Computed values

[HSE06] Al₂Ga₃N₄P [Cm]: lattice constant a = 10.86 Å, lattice constant b = 3.283 Å, lattice constant c = 8.045 Å
[r2SCAN] GaIr₃La₄ [Pmm2], Fe(Ir) (site 2 of 3), site fraction 1/12: lattice constant a = 4.200 Å, lattice constant b = 4.537 Å, lattice constant c = 10.68 Å, mean distance from the doped site to its 9 nearest neighbours = 3.043 Å, change in volume per atom = 2.038 %
[r²SCAN+D3(BJ)] ZrHfSSe₃ [P3m1], I(S) (next to 3 Zr), site fraction 1/6: lattice constant a = 3.745 Å, lattice constant c = 24.87 Å, mean distance from the doped site to its 3 nearest neighbours = 3.018 Å, change in volume per atom = 2.126 %
[HSE06] CdPb₄STe₄ [R-3m]: lattice constant a = 4.468 Å, lattice constant c = 54.62 Å, density = 7.826 g/cm³, mean distance to the nearest neighbour = 3.119 Å, shortest distance between two atoms = 3.032 Å
[r2SCAN] CrScO₄ [I4₁/amd], Mn(Cr), site fraction 1/6: lattice constant a = 6.770 Å, lattice constant c = 6.057 Å, mean distance from the doped site to its 4 nearest neighbours = 1.683 Å, change in volume per atom = -0.155 %
[r2SCAN] Zn3S2Se [I-4m2], Cd substituting for Zn (next to 4 S), 1 in 15: lattice constant a = 3.900 Å, lattice constant c = 16.52 Å, mean distance from the doped site to its 4 nearest neighbours = 2.521 Å, change in volume per atom = 1.736 %
[r2SCAN] Cu₂YbSi₂ [I4/mmm]: lattice constant a = 3.960 Å, lattice constant c = 9.883 Å, density = 7.635 g/cm³, mean distance to the nearest neighbour = 2.488 Å, shortest distance between two atoms = 2.333 Å; vs expt.: a = 3.923, c = 9.987 Å (ThCr2Si2 type, powder, 300 K, X-ray diffraction)
[HSE06] HfSc₂SiO₇ [Cm]: lattice constant a = 6.523 Å, lattice constant b = 8.693 Å, lattice constant c = 5.175 Å